Calculated properties

bare (0001) face of ruthenium, reaction Ru(dmbd)(CO)3 → Ru(dmbd)(CO)2* + CO* (Ru(dmbd)(CO)3 = tricarbonyl(2,3-dimethylbutadiene)ruthenium) at a full inhibitor layer of aniline (bound by aniline → C6H6N* + ½ H2; 1.9 per nm²), 1.57 nm² of surface per supercell
functional: optB88-vdW//r2SCAN+rVV10
remark: not checked against measurements; the top may be a constrained point on the way into the layer
transition-state energy (relative to the separated reactants): -0.53 eV

N on O's site in amorphous In-Zn oxide (In:Zn = 1:3), at an O site originally bonded to Zn at 1.98 Å, Zn at 2.03 Å, Zn at 2.04 Å, In at 2.06 Å
functional: HSE06
remark: a learned potential made the glass; not checked against measurements, and a related check on crystals missed; one site in one model
transition level above valence band (+1/-1): 1.41 eV

the reaction CF2CCHCCF* → CCCHCCF2* + F* on Al-terminated θ-CuAl2(001)
functional: rev-vdW-DF2
remark: this method missed its lab check; the saddle has no imaginary mode on a rigid slab; the saddle is mainly another motion than the bond's breaking
activation barrier from the adsorbed reactant: 0.06 eV
energy of the transition state relative to the gas-phase reactant: -4.44 eV

dried amorphous SiO2, with strained, exposed Si and 1.4 free OH per nm², Si atom (bonded to 3 C and N) of intact adsorbed SiMe3(NMe2), coverage 0.69 per nm²
functional: HSE06 ΔSCF on r2SCAN+rVV10 geometries
remark: not checked against measurements; one small patch, and a learned potential made the glass; the surface is metastable, as it has a lower form
core-level Si 2p3/2 binding-energy shift (relative to Si bonded to N and 3 C in gaseous SiMe3(NMe2)): 1.27 eV

the reaction Ti(N(CH3)2)2(NH)Cl* → Ti(N(CH3)2)2Cl* + NH* on N/Ti-terminated TiN(100)
functional: optB88-vdW//rev-vdW-DF2
remark: the same calculation in rev-vdW-DF2 missed its lab check
activation barrier from the adsorbed reactant: 2.69 eV

Sn-substituted HfO<sub>2</sub> with the tetragonal P42/nmc structure and an Sn cation fraction of 25%, fully relaxed, single Hf<sub>24</sub>Sn<sub>8</sub>O<sub>64</sub> SQS
functional: PBEsol
remark: not checked against measurements; the tetragonal cell is distorted, and is tetragonal only on average
theoretical band gap (counting any defect levels): 3.42 eV

wurtzite Ga0.75Sc0.25N with B on 8.33% of the cation sites, stress-free, one quasi-random Ga32Sc12B4N48 cell, single domain
functional: PBEsol
remark: not checked against measurements
elastic constant C11: 260 GPa
elastic constant C12: 125 GPa
elastic constant C13: 109 GPa
elastic constant C33: 254 GPa
elastic constant C44: 74 GPa

SiFI* dissociation to SiI* + F* over the hexagonal MoSi<sub>2</sub>(10-11) surface with Si termination
functional: harmonic transition-state theory on rev-vdW-DF2
remark: this method missed its lab check on barriers
log10 of the backward rate constant in s⁻¹ (300 °C, per site at unit coverages): 7.3

bare α-Al<sub>2</sub>O<sub>3</sub>(0001) slab, ordered monolayer of the carboxylic acid C13H10O2 (R-COOH → RCOO* + H*, R = biphenyl-4-yl, H* on a surface anion), 2.56 molecules per square nanometre, with 1 in the computational cell
functional: rev-vdW-DF2
remark: this kind of calculation missed its lab check; such tilts were far too large
tilt of the tails from the surface normal: 47 degrees

amorphous In-Zn-O with In:Zn = 1:1, Zn atom (bonded to 4 O at 1.93 to 2.10 Å), defect-free, melt-quenched sample 1
functional: LAK on r2SCAN geometries
remark: such values missed their lab check; a learned potential made the glass
quadrupole coupling C_Q of ⁶⁷Zn: 25.4 MHz

Si-N bond breaking by HF(aq) in a cluster model of polysilazane or H-rich silicon nitride (SiH(NH<sub>2</sub>)<sub>2</sub>-NHSiH<sub>3</sub>), 3 extra explicit H2O, [etchant] = 1 M, associative pathway
functional: LC-ωPBE-D3(BJ)/SMD//B3LYP-D4
remark: this method missed its lab check; probably overstates the barrier, as another protonated group would leave first; ωB97M-V's Si-N barriers are far below those from measured etch rates
Gibbs energy barrier at 25 °C (largest rise from the reactants or any minimum reached first): 61.9 kJ/mol
log10 of the Eyring rate per bond in s⁻¹ (25 °C, 1 mol/L of etchant): 1.9

gaseous InCl3(thf), name: trichloro(tetrahydrofuran)indium
functional: ωB97X-D3(BJ)
Hirshfeld charge on the In atom: 0.55 e
least positive Hirshfeld charge on one Cl atom: -0.28 e
most positive Hirshfeld charge on one Cl atom: -0.27 e
Hirshfeld charge on the tetrahydrofuran ligand: 0.27 e

a-C:H with 36 at.% H (modeled as C<sub>96</sub>H<sub>54</sub>), reaction C=C + HF → C(F)-CH of one molecule with one C=C bond, at one 1.35 Å bond picked as typical, with the attacked C bonded to 3 C, and the double bond's other C to 1 H and 2 C at angles of 120° and 124° to the bond
functional: r2SCAN+rVV10
remark: barely checked against measurements; the glass is a bond-switching model; probably about 0.2 eV too low, to judge by coupled cluster on molecules
transition-state energy (relative to the free gas and the empty glass): 1.69 eV
activation barrier (from the molecule's lowest state beside the bond): 2.11 eV

SiN:H (Si-rich, amorphous, H content 13 at.%, model Si<sub>52</sub>N<sub>56</sub>H<sub>16</sub>), reaction Si-N + HF → Si-F + H-N of one molecule with one Si-N bond, one bond chosen for a low-lying TS, d(Si–N) = 1.85 Å, ∠Si–N–Si = 110° and 131° from this bond, 4 N on the attacked Si, 3 Si on the leaving N
functional: PBE0-D3(BJ) on r2SCAN+rVV10 geometries
remark: the glass is a bond-switching model; the molecule splits at another bond first
theoretical gap of the cell at Γ (in the product): 4.02 eV

silicon, substitutional gold atom, charge-state-specific ground-state geometry
functional: r²SCAN
remark: the spin is unsure
relaxation volume (charge -1, Fermi level at the valence band top): 2.1 Å³
relaxation volume (charge -1, Fermi level at the conduction band bottom): 4.9 Å³
slope of the formation energy with tensile biaxial strain in the (001) plane (charge -1, Fermi level at the valence band top, minimum over orientations): -171 meV/%
slope of the formation energy with tensile biaxial strain in the (001) plane (charge -1, Fermi level at the valence band top, maximum over orientations): 62 meV/%
slope of the formation energy with tensile strain under uniaxial stress along [110] (charge -1, Fermi level at the valence band top, minimum over orientations): -80 meV/%
slope of the formation energy with tensile strain under uniaxial stress along [110] (charge -1, Fermi level at the valence band top, maximum over orientations): 29 meV/%

Σ13 (31-40)[0001] symmetric tilt grain boundary in hcp Ti
functional: PBEsol + Landauer transport
remark: the same calculation in r2SCAN missed its lab check; a lower structure may exist; its magnetic state is unsure
specific resistance: 2.28 fΩ m²
mean electron reflection probability: 58.9 %
Landauer conductance per area: 0.2585 ×10¹⁵ S/m²

bare (110) face of molybdenum, reaction C4H10N* → C4H8 + NH2* at a full inhibitor layer of butylamine (bound by BuNH2 → C4H10N* + ½ H2; 5.9 per nm²), 1.54 nm² of surface per supercell
functional: optB88-vdW//r2SCAN+rVV10
remark: r2SCAN+rVV10 missed its lab check on layers' densities and losses; a lower path may exist
activation barrier: 1.57 eV

H<sub>2</sub>O* → OH* + H* on O-precovered, Al-terminated RuAl(100) (20.5 O/nm²), slab area 1.07 × 10⁻¹⁴ cm² per cell
functional: r2SCAN+rVV10//rev-vdW-DF2
remark: the same calculation in rev-vdW-DF2 missed its lab check on clean surfaces' barriers; the layer has a lower arrangement that the search missed; the barrier may be too high, as the path starts above the reactants' lowest state; the surface itself rearranges; the layer rearranges into a higher form than its reference, and a lower one may exist; may include a further rebuilding of the surface
energy of the transition state relative to the gas-phase reactant: 0.77 eV
energy of the transition state less that on the clean surface, both relative to the gas: 1.04 eV

monoclinic zirconia (No. 14), V<sub>Zr</sub>-mediated Ta<sub>Zr</sub> diffusion, path: the lowest for long-range travel along one line, charge -3
functional: HSE06
remark: not checked against measurements
migration barrier: 3.39 eV

amorphous In-Ga-Zn oxide (In:Ga:Zn = 1:4:1), O atom (bonded to 2 Ga and 1 Zn; 3.18 Å from the defect) at an O vacancy (charge 0; the missing O was bonded to 3 Ga; nearest metals Ga at 1.6 Å, Ga at 1.7 Å, Ga at 2.4 Å, Ga at 2.8 Å and Ga at 3.2 Å)
functional: r²SCAN
remark: not checked against measurements; a learned potential made the glass; with the core hole its sign may differ
initial-state O 1s binding-energy shift (relative to its element's mean in the defect-free film): -0.32 eV
initial-state O 1s binding-energy shift (relative to the same atom without the defect): 0.14 eV

transition state of the gas-phase ligand metathesis of Pt(CH<sub>3</sub>)<sub>2</sub>(CO)<sub>2</sub> with BH<sub>3</sub> yielding PtH(CH<sub>3</sub>)(CO)<sub>2</sub> and BH<sub>2</sub>CH<sub>3</sub>, along the singlet reaction coordinate
functional: ωB97X-D3(BJ)
magnitude of the imaginary frequency: 242 cm-1
Pt-B distance (additional bond between the two reactants): 2.47 Å
Pt-B Mayer bond order (additional bond between the two reactants): 0.19
total Hirshfeld charge on the first reactant's atoms: 0.29 e

wurtzite GaN co-doped with Mg (8.33% of cation sites) and Nb (4.17% of cation sites), zero stress, single Ga<sub>42</sub>Mg<sub>4</sub>Nb<sub>2</sub>N<sub>48</sub> SQS, homogeneous polarization switching via the nonpolar h-BN-like phase
functional: LDA
remark: the same calculation in r2SCAN+rVV10 missed its lab check; real films switch at far lower fields
intrinsic coercive field from the path's steepest slope (forward): 33.2 MV/cm
intrinsic coercive field from the path's steepest slope (backward): 34.5 MV/cm

single O<sub>2</sub> molecule in an interstitial position in amorphous InGaZnO<sub>4</sub>, E<sub>F</sub> = E<sub>C</sub>, O<sub>2</sub> gas reference, site bordering a void, molecular O<sub>2</sub> with S = 1 for q = 0, O–In bond length 2.63 Å, other O without metal bonds
functional: HSE06 (relaxed in HSE06)
remark: a learned potential made the glass; not checked against measurements, and a related check on crystals missed; without dispersion; one site in one model
formation energy (charge 0): 0.56 eV
formation energy (charge -1): 0.35 eV
formation energy (charge -2): -0.15 eV

an extra Mg atom in amorphous Al2O3, charge +2, mean over cells
functional: PBEsol on r2SCAN geometries
remark: not checked against measurements; a learned potential made the glass; a lower path may be missing
barrier to migrate 10 Å from its lowest site: 2.67 eV

bare GaAs(110), band of the Hf-Cl stretch of Cl bonded to Hf (the higher in wavenumber of 2 such; one mode per cell) at the reacting site after the step HfCl4 → HfCl3* + Cl*, 1.4 nm² cell
functional: PBEsol
remark: not checked against measurements; the product may have lower forms; rough, from few k-points
infrared intensity (per cell, summed over both in-plane directions): 34 km/mol

gas-phase reaction RhHI2 → RhI + HI
functional: transition-state theory on ωB97M(2)//PBE0-D3(BJ)
remark: not checked against measurements; the saddle lies below the separated products; a ground state's spin is unsure; spin-orbit coupling is treated only roughly; the program warned about an electronic state; the products need a change of spin
log10 of the high-pressure rate constant in s⁻¹ (200 °C): -2.6
log10 of the high-pressure rate constant in s⁻¹ (300 °C): 0.7
log10 of the high-pressure rate constant in s⁻¹ (400 °C): 3.0

O atom adsorbed on Rh(111) at a CO precoverage of 5.7 nm⁻², slab area 1.57 × 10⁻¹⁴ cm² per cell
functional: optB88-vdW//rev-vdW-DF2
remark: the same calculation in rev-vdW-DF2 missed its lab check on clean surfaces
formation energy (against H2O(g) and H2(g)): 0.35 eV

Al<sub>3</sub>Y (No. 194), aluminum self-interstitial, most stable open-site configuration found, dumbbells excluded
functional: r2SCAN + dilute-defect thermodynamics with r2SCAN vibrations
remark: not checked against measurements
log10 of the equilibrium concentration per lattice site at 400 °C (stoichiometric crystal): -22.2
log10 of the equilibrium concentration per lattice site at 400 °C (0.2 at.% excess Al): -20.0
log10 of the equilibrium concentration per lattice site at 400 °C (0.2 at.% excess Y): -26.5

O vacancy near the interface in HfO<sub>2</sub>/SiO<sub>2</sub>/Si(001), 2.6 Å into the amorphous SiO2 from interface 3, the second interface of SiO2 with HfO2, at a site bonded to 1 Hf + 1 Si
functional: HSE06
remark: one site in one model; a metastable level; this method missed its lab check; includes rebonding
mass-weighted displacement ΔQ between the charge states (+2/+1): 16.9 amu^½ Å

a-SiOCN (11 at.% H, Si<sub>40</sub>O<sub>40</sub>N<sub>18</sub>C<sub>10</sub>H<sub>14</sub> supercell), reaction Si-N + HCl → Si-Cl + H-N of one molecule with one Si-N bond, single representative bond, d(Si–N) = 1.74 Å, attacked Si bonded to 3 O + 1 N, leaving N to 1 H + 2 Si at 107° and 139° from the bond
functional: PBE0-D3(BJ) on r2SCAN+rVV10 geometries
remark: the same calculation in r2SCAN+rVV10 missed its lab check on reaction energies; the glass is a bond-switching model; the attacked bond doesn't fully break
reaction energy (from the free gas and the empty glass, negative if favourable): 0.76 eV

gaseous Mo(MeCp), name: (methylcyclopentadienyl)molybdenum
functional: r2SCAN-D4//ωB97X-D3(BJ)
remark: not checked against measurements
vertical electron affinity: 0.85 eV
adiabatic electron affinity: 1.03 eV
anion vertical detachment energy: 1.18 eV

reaction CrF<sub>4</sub>(g) → CrF<sub>3</sub>(g) + F(g)
functional: CCSD(T)//ωB97X-D3(BJ)
remark: not checked against measurements; some of this molecule's thresholds have a large triples correction
bond dissociation energy at 0 K: 3.79 eV